Computed values

* chalcopyrite CuGaTe2, temperature: 300, doping: 20: r²SCAN with spin-orbit coupling n-type conductivity mass at 300 K and a doping level of 10²⁰ cm⁻³ 0.28 m0, doping-optimized n-type power factor at 300 K for a 10 fs scattering time 8.7 μW/(cm K²), peak thermoelectric power factor (PF) for electrons along the most favorable axis at 300 K with a constant relaxation time of 10 fs 9.3 μW/(cm K²), conductivity effective mass at a hole concentration of 10²⁰ cm⁻³ and 300 K 0.47 m0, (S²σ)_max for hole doping (CRTA, τ = 10 fs, T = 300 K) 5.0 μW/(cm K²), p-type PF_max (best axis, 300 K, τ = 10 fs) 5.0 μW/(cm K²)
* orthorhombic K2CuP in #63, temperature: 300, doping: 20: r²SCAN n-type conductivity mass at 300 K and a doping level of 10²⁰ cm⁻³ 0.48 m0, n-type Nv*K* at 300 K and a carrier density of 10²⁰ cm⁻³ 1.2, doping-optimized n-type power factor at 300 K for a 10 fs scattering time 3.5 μW/(cm K²), peak thermoelectric power factor (PF) for electrons along the most favorable axis at 300 K with a constant relaxation time of 10 fs 7.0 μW/(cm K²), n-type power factor anisotropy at 300 K (best-axis peak over worst-axis value at the same doping) 4.1, conductivity effective mass at a hole concentration of 10²⁰ cm⁻³ and 300 K 3.02 m0
* tetragonal Cu2ZnTiS4 in #82, temperature: 300, doping: 20: r²SCAN with spin-orbit coupling n-type conductivity mass at 300 K and a doping level of 10²⁰ cm⁻³ 1.07 m0, doping-optimized n-type power factor at 300 K for a 10 fs scattering time 4.2 μW/(cm K²), peak thermoelectric power factor (PF) for electrons along the most favorable axis at 300 K with a constant relaxation time of 10 fs 6.5 μW/(cm K²), conductivity effective mass at a hole concentration of 10²⁰ cm⁻³ and 300 K 1.93 m0, (S²σ)_max for hole doping (CRTA, τ = 10 fs, T = 300 K) 22.1 μW/(cm K²), p-type PF_max (best axis, 300 K, τ = 10 fs) 23.2 μW/(cm K²)
* kesterite Cu2ZnGeS4, temperature: 300, doping: 20: r²SCAN with spin-orbit coupling n-type conductivity mass at 300 K and a doping level of 10²⁰ cm⁻³ 0.39 m0, doping-optimized n-type power factor at 300 K for a 10 fs scattering time 5.1 μW/(cm K²), peak thermoelectric power factor (PF) for electrons along the most favorable axis at 300 K with a constant relaxation time of 10 fs 6.0 μW/(cm K²), conductivity effective mass at a hole concentration of 10²⁰ cm⁻³ and 300 K 1.04 m0, (S²σ)_max for hole doping (CRTA, τ = 10 fs, T = 300 K) 16.8 μW/(cm K²), p-type PF_max (best axis, 300 K, τ = 10 fs) 17.1 μW/(cm K²)
* cubic Cs2MgGe4 in #216, temperature: 300, doping: 20: r²SCAN n-type conductivity mass at 300 K and a doping level of 10²⁰ cm⁻³ 0.32 m0, n-type Nv*K* at 300 K and a carrier density of 10²⁰ cm⁻³ 3.3, peak thermoelectric power factor (PF) for electrons along the most favorable axis at 300 K with a constant relaxation time of 10 fs 7.6 μW/(cm K²), conductivity effective mass at a hole concentration of 10²⁰ cm⁻³ and 300 K 2.62 m0, Nv*K* for holes (p = 10²⁰ cm⁻³, T = 300 K) 5.9, p-type PF_max (best axis, 300 K, τ = 10 fs) 32.2 μW/(cm K²)
* Ag2BaGeS4 in I-42m, temperature: 300, doping: 20: r²SCAN n-type conductivity mass at 300 K and a doping level of 10²⁰ cm⁻³ 0.30 m0, n-type Nv*K* at 300 K and a carrier density of 10²⁰ cm⁻³ 0.8, peak thermoelectric power factor (PF) for electrons along the most favorable axis at 300 K with a constant relaxation time of 10 fs 2.4 μW/(cm K²), conductivity effective mass at a hole concentration of 10²⁰ cm⁻³ and 300 K 0.62 m0, Nv*K* for holes (p = 10²⁰ cm⁻³, T = 300 K) 0.9, p-type PF_max (best axis, 300 K, τ = 10 fs) 3.8 μW/(cm K²)